AlCoRuNb in Pmmm was studied in LDA, where its heat of formation equals -0.41 eV per atom.

K2Ru4As3P in Amm2 was studied in SevenNet-l3i5 (machine-learned potential), where its heat of formation equals -0.49 eV per atom.

Within PBEsol, NiIn4 in I41/a is found to have a heat of formation of -0.08 eV per atom.

Within PBEsol, Ga6As5Sb in P3m1 is found to have a heat of formation of -0.26 eV per atom.

Ni6PdW in P4/mmm was studied in PET-OMat-S (machine-learned potential), where its heat of formation equals -0.05 eV per atom.

L12 SnPd3 in Pm-3m was studied in PET-OMat-S (machine-learned potential), where its heat of formation equals -0.52 eV per atom.

Ta2HfC in Cmcm was studied in r2SCAN, where its heat of formation equals -0.38 eV per atom.

AlCoRu in Cmcm was studied in MACE-MPA-0 (machine-learned potential), where its heat of formation equals -0.21 eV per atom.

Within HSE06, PtTi in C2/m (remark: doubtful: it includes the strain energy of another functional's geometry) is found to have a heat of formation of -0.94 eV per atom.

Within PET-MAD-S 1.6 (machine-learned potential), 3R beta-CuCNS is found to have a heat of formation of 0.08 eV per atom.

Within SevenNet-l3i5 (machine-learned potential), KGaSiS4 in I-4 (I-4 order with 33% unlike pairs) is found to have a heat of formation of -0.83 eV per atom.

Within PBEsol, NaAsF4 in Pmn21 is found to have a heat of formation of -2.24 eV per atom.

Within PBEsol, BaZrP2 in R-3m is found to have a heat of formation of -1.20 eV per atom.

Within rVV10, C12H8AuN5O3 in C2 is found to have a heat of formation of -0.04 eV per atom.

In4S3Se2Te in Cm was studied in r2SCAN+D3(BJ) (remark: doubtful: it includes the strain energy of another functional's geometry), where its heat of formation equals -0.65 eV per atom.

NiHf4P in P4/mcc was studied in LDA (remark: doubtful: it includes the strain energy of another functional's geometry), where its heat of formation equals -0.69 eV per atom.

Within PET-OMat-S (machine-learned potential), Rh6Hf2C in Fm-3m is found to have a heat of formation of -0.75 eV per atom.

CdBe3S3Te in R3m was studied in PET-OMat-S (machine-learned potential), where its heat of formation equals -0.67 eV per atom.

Within LDA, AgCdPS4 in I-4 is found to have a heat of formation of -0.48 eV per atom.

Within BEEF-vdW, GeTiS2Te2 in P-3m1 is found to have a heat of formation of -0.43 eV per atom.

CrHfZr4N6 in C2/m was studied in PET-OMat-S (machine-learned potential), where its heat of formation equals -1.36 eV per atom.

TiCa2O4 in I4/mmm was studied in PBEsol, where its heat of formation equals -3.18 eV per atom.

SnRb2SeTe in P21/m was studied in PET-OMat-S (machine-learned potential), where its heat of formation equals -0.85 eV per atom.

Within SCAN+rVV10, IrC4N2H4Br2 in Cmmm is found to have a heat of formation of -0.11 eV per atom.